monoclinic ordered BiSeI0.5Br0.5 (Pm, monoclinic), +2.4% axial strain in the [001] direction | DFT (LDA) | lowest optical phonon at the zone centre (negative if imaginary): 39.87 cm⁻¹